DFT results

GGA-PBEsol gives wurtzite GaAs a hole eff. mass (directional harmonic avg.) of 0.079 m₀. When GaAs (F-43m) is measured, the hole mass is 0.5 m_e (averaged).

GGA-PBE predicts that Zn2SSe (P3m1, #156) (biaxial ε_∥ = +1%, (0001) plane) has an average volume per atom of 22.1 Å³/atom.

rev-vdW-DF2 predicts that Sn3S2Se (C2/m, #12) (+1% axial strain in the [001] direction) has a ΔE vs. the undeformed cell of 0.430 meV per atom and a uniaxial stress σ (positive in tension) of 0.589 GPa.

r2SCAN+rVV10 predicts that Cd2HgZnS4 (P3m1, #156) (remark: doubtful: it includes the strain energy of another functional's geometry) has a heat of formation of -0.69 eV per atom.

PBEsol+SOC gives Nb4CN3 (Pm-3m, #221) a near-Fermi-level density of states (DOS, window half-width ≈ 0.2 eV) of 0.475 states/eV per atom.

GGA-PBEsol predicts that TiWCu2 (P4/mmm) has an average volume per atom of 13.6 Å³/atom.

GGA-PBE predicts that Li6ZnO4 (P4_2/nmc, #137) has a lowest optical phonon frequency at Γ (imaginary shown as negative) of 135.1 cm^-1.

rVV10 gives FePtNi6 (Cmcm, #63) (biaxial ε_∥ = -0.75%, (010) plane) a near-Fermi-level density of states (DOS, window half-width ≈ 0.4 eV) of 1.181 states/eV per atom, a spin polarization ratio near the Fermi energy of -49.53 % and a largest local magnetic moment (spin contribution) of 2.821 μ_B.

HSE06@PBE gives ilmenite-type ZnGeO3 a computed direct gap E_g,dir of 4.474 eV.

r²SCAN predicts that Nb2TiWO8 (Cm, #8) has an average volume per atom of 13.0 Å³/atom.

rigid-ion Morse (force field) gives GeSi3O8 (C2, #5) (biaxial ε_∥ = -1.2%, (001) plane) an average volume per atom of 14.0 Å³/atom.

GW (G0W0@PBE) predicts that CaF2 (Fm-3m) has a computed energy gap of 10.62 eV. In the lab, it shows a band gap of 12.0 eV (approximate value).

GGA-PBEsol predicts that Fe5Co2MnPtNi (Pm, #6) has a cell length a of 6.315 angstrom, a lattice constant b of 2.780 angstrom, a unit cell dimension c of 6.568 angstrom, a mass per unit volume of 10.18 g/cm^3, a mean nearest-neighbor separation of 2.429 angstrom and a β (conventional cell) of 93.37 deg.

GGA-PBE predicts that ZrSi3O8 (Fmm2) has a m_e* of 0.95 m₀.

r²SCAN predicts that NaBiSn2O6 (P4mm) has an average volume per atom of 13.5 Å³/atom.

PET-OMat-S (machine-learned potential) predicts that SnWO5 (Pm) (+1.2% uniaxial strain along [001]) has a ΔE vs. the undeformed cell of 0.582 meV per atom and a uniaxial stress σ (positive in tension) of 0.992 GPa.